HSE06 run on C30H35N3O4 [P1] finished: calculated band-gap energy = 4.39 eV